Computed values

Compound & Space group & System & Method & Remark & Result \\
\hline
TiTaGe2 & R-3m, no. 166 & - & PBEsol & - & resistivity times mean free path, ρλ (mean over directions) 13.37 10⁻¹⁶ Ω m²; resistivity times mean free path, ρλ (in the basal plane) 12.73 10⁻¹⁶ Ω m²; resistivity times mean free path, ρλ (along c) 14.87 10⁻¹⁶ Ω m²; Poisson's ratio (Hill average) 0.333; longitudinal speed of sound in a polycrystal 4.820 km/s; transverse speed of sound in a polycrystal 2.411 km/s \\
Cu & Fm-3m & -1.5% biaxial strain in the (001) plane & PBEsol & doubtful & mean in-plane stress, positive in tension -3.082 GPa \\